DFT results

Compound & Space group & Method & Mean plasma energy ħω_p [eV] \\
\hline
CuGa4Zn & Pmma & r2SCAN, from the Fermi surface & 7.33 \\
NZnZr2 & P6_3/mmc & r2SCAN, from the Fermi surface & 3.76 \\
Na3S8Sn4 & C2/m & r2SCAN+rVV10, from the Fermi surface & 2.55 \\
HfNSc2 & P6_3/mmc & r2SCAN, from the Fermi surface & 2.15 \\
MoSn2 & I4/mmm & r2SCAN, from the Fermi surface & 1.24 \\
Nb5Si3 & I4/mcm & r2SCAN, from the Fermi surface & 2.99 \\
Co2CuGe2 & Pmma & r2SCAN, from the Fermi surface & 4.73 \\
CNTa4 & C2/m & r2SCAN, from the Fermi surface & 5.53 \\